DFT results

* adsorbed O atom on the Ru(10-10) surface, 10 O adatoms per cell (14.4 nm⁻²), the most weakly bound one in its preferred site while the rest remain adsorbed: rev-vdW-DF2 (remark: metastable, as a structure with a displaced host atom lies lower) smallest of the three oxygen vibration frequencies in the rigid-lattice approximation 440 1/cm, O local vibrational mode (LVM) frequency, middle of three, host frozen 568 1/cm, highest of the three vibrational frequencies of O (host atoms fixed) 761 1/cm
* amorphous In-Ga-Zn-O (In:Ga:Zn = 1:3:2), O atom (bonded to 2 Ga and 1 Zn at 1.84 to 2.01 Å), pristine structure from quench run 6: DFT (r2SCAN) (remark: such values missed their lab check; a learned potential made the glass) ¹⁷O QCC (C_Q) 5.54 MHz, asymmetry η<sub>Q</sub> of the quadrupole coupling tensor 0.43
* In-Zn-O in the amorphous phase (In:Zn at. ratio 5:1), O atom (bonded to 3 In and 1 Zn; 3.00 Å from the defect) at interstitial H (charge -1; as H on metal; nearest metals In at 1.8 Å, In at 1.9 Å, Zn at 2.2 Å, Zn at 3.5 Å and In at 3.5 Å): DFT (r2SCAN) (remark: not checked against measurements; a learned potential made the glass; usually not the lowest form at this charge; without the cell's charged background, about 0.2 eV higher per unit of positive charge; with the core hole its sign may differ) initial-state O 1s core-level shift (CLS) from the mean O binding energy in the defect-free film -0.08 eV, initial-state oxygen 1s core-electron binding energy minus that of the same atom without the defect -0.09 eV
* rhombohedral YOF (R-3m), Er on Y's site: hybrid DFT (HSE06) (remark: this charge state isn't settled) Er–O nearest-neighbour bond length for charge +3 2.18 Å, Er dopant offset from the lattice site at q = +3 0.25 Å, Er–F nearest-neighbour bond length for charge +2 2.15 Å, Er dopant offset from the lattice site at q = +2 0.23 Å
* In-Ga-O in the amorphous phase (In:Ga at. ratio 1:2), O atom (bonded to 4 Ga; 3.25 Å from the defect) at an O vacancy holding one H (charge +1; as H on metal; the missing O was bonded to 1 In and 2 Ga; nearest metals Ga at 1.9 Å, In at 2.2 Å, Ga at 2.3 Å, Ga at 3.1 Å and Ga at 3.7 Å): LAK on r2SCAN geometries (remark: such values missed their lab check; a learned potential made the glass) ¹⁷O QCC (C_Q) 2.71 MHz
* non-crystalline LaAlO<sub>3</sub>, reaction Al-O + NH3 → Al-NH2 + H-O of one molecule with one Al-O bond, local environment of one typical 1.76 Å bond: 4 O around the attacked Al, 2 Al and 1 La around the leaving O, whose remaining bonds make 120° and 134° with that bond: r2SCAN+rVV10 (remark: a learned potential made the glass) computed gamma-point energy gap of the simulation cell before exposure to the molecule 3.95 eV, computed Γ-point electronic gap of the cell in the initial state (molecule in place, not yet reacted) 3.86 eV
* [MoO(OH)<sub>3</sub>(H<sub>2</sub>O)](aq) + C<sub>5</sub>H<sub>8</sub>O<sub>2</sub>(aq) = [MoO(C<sub>5</sub>H<sub>7</sub>O<sub>2</sub>)(OH)<sub>2</sub>(H<sub>2</sub>O)](aq) + H<sub>2</sub>O, ligand, in any protonation state: acetylacetonate: ωB97M-V/SMD//B3LYP-D4 with 12 explicit outer waters (remark: not checked against measurements, and ωB97M-V/SMD's mean absolute error on binding constants is 2.5 log units) log K at 25 °C 4.1, standard-state reaction Gibbs free energy (25 °C) -23.2 kJ/mol
* amorphous In-Ga-Zn oxide (In:Ga:Zn = 5:1:3), Zn atom (neighbours O at 2.08, 2.09, 2.13, 2.27 and 2.33 Å; H at 1.73 Å; nearest metal In at 2.88 Å; 1.73 Å from the defect) at two interstitial H from a split H2 (charge 0; as one H on metal and a hydroxyl; the metals nearest to either H are Zn at 1.7 Å, Zn at 2.0 Å, In at 2.5 Å, In at 2.6 Å and In at 2.6 Å): HSE06 on r2SCAN geometries (remark: such values missed their lab check; a learned potential made the glass) ⁶⁷Zn C_Q -13.0 MHz, asymmetry η<sub>Q</sub> of the quadrupole coupling tensor 0.29
* non-crystalline HfSiO<sub>4</sub>, reaction Si-O + HCl → Si-Cl + H-O of one molecule with one Si-O bond, single typical site: bond length 1.62 Å, Si under attack with 4 O neighbors, departing O with 2 Si neighbors and a bond angle of 138°: PBE0-D3(BJ) on r2SCAN+rVV10 geometries (remark: a learned potential made the glass) computed gamma-point energy gap of the simulation cell before exposure to the molecule 6.57 eV, computed Γ-point electronic gap of the cell in the initial state (molecule in place, not yet reacted) 6.47 eV
* hydroxylated hexagonal La2O3(0001), with 10.0 OH per nm², reaction O-AlMeCl* + H2O → O-AlCl(OH)* + CH4 (co-reactant's ligand exchange; following O-H* + AlMe2Cl → O-AlMeCl* + CH4; the grafted Al is bonded to one O and one OH of the surface), 1.20 nm² cell: RPBE//r2SCAN+rVV10 (remark: r2SCAN+rVV10 missed its lab check on barriers; a higher saddle may lie on the way; the barrier may be largely the molecule's release from another site; the saddle covers only a later part of the step; the saddle covers only part of the step) ΔE‡_rev (adsorbed products) 2.14 eV
* hydroxyl-covered α-phase Al<sub>2</sub>O<sub>3</sub>(1-102), terminal OH 4.1 nm⁻², bridging OH 4.1 nm⁻², etch step *Al + *OH + HF(g) + NH3(g) → *Al-F + H2O(g) + NH3(g) (HF turning OH into H2O, with NH3 as the proton's relay), in-plane cell area of 1.22 nm²: r2SCAN+rVV10 (remark: not checked against measurements; a barrierless path may exist; a higher saddle may lie on the way; the saddle covers only a later part of the step) activation energy relative to the start of the reaction path 0.49 eV, transition state energy E<sub>TS</sub> referenced to the free reactants -2.61 eV
* CHOH on acac-precovered Ir(111) (1.9 acac/nm²), 1.61 nm² cell, acac: acetylacetonate: rev-vdW-DF2 (remark: this method missed its lab check on clean surfaces; the clean surface's cell may differ in width) shift in adsorption energy vs. the clean surface (positive if weaker) -0.03 eV
* CoSi<sub>2</sub>(111) (bare, Si-Co-Si termination), Cl atom (in Cl2MoO; bonded to Mo) of reacted MoOCl4 (split into Cl2MoO (on Co and Si), Cl (on Si) and Cl (on Co and Si)), surface coverage 0.91 nm⁻²: PBEsol ΔSCF on r2SCAN+rVV10 geometries (remark: its lab check passed, but had no case like this; other products may be lower) Cl 2p3/2 binding energy (referenced to the Fermi level, calibrated to one measured line) 197.89 eV
* amorphous In-Ga-Zn-O (In:Ga:Zn = 1:4:1), Ga atom (bonded to 4 O; 3.24 Å from the defect) at interstitial H (charge -1; as a hydroxyl; nearest metals Ga at 2.5 Å, In at 2.7 Å, In at 2.8 Å, In at 3.2 Å and Ga at 3.2 Å): DFT (r2SCAN) (remark: such values missed their lab check; a learned potential made the glass; metals trap two of the electrons, and in HSE06 such forms are almost never as stable as charge +1) ⁷¹Ga QCC (C_Q) 22.3 MHz, asymmetry η<sub>Q</sub> of the quadrupole coupling tensor 0.42
* cubic BN (F-43m) with Be on 6.25% of the B sites (5.3×10²¹ cm⁻³), periodic array of neutral dopants, at the undoped r2SCAN lattice, no spin-orbit coupling: HSE06 on r2SCAN geometries (remark: not checked against measurements) carrier group velocity at the Fermi surface divided by that of the pristine host band, corrected for the array's zone folding 0.98, Fermi-surface spectral weight of the unfolded band 84 %, proportion of the band's wavefunction weight on Be sites at E = E<sub>F</sub> 4.0 %, host band weight on the substitution site before doping (at the Fermi surface) 1.1 %
* monoclinic ZrO<sub>2</sub>, C<sub>O</sub>-Al<sub>Zr</sub> complex, charge +2, at a 3-fold site of O, C1 symmetry, atom: the defect's C, with 2 O, 1 Al and 1 Zr as neighbours: DFT (r2SCAN) highest local vibrational mode (LVM) frequency with only this atom allowed to move 997 1/cm, single-atom vibrational frequency along the axis of intermediate stiffness with all other atoms frozen 835 1/cm, single-atom vibrational frequency in the softest direction with all other atoms frozen 489 1/cm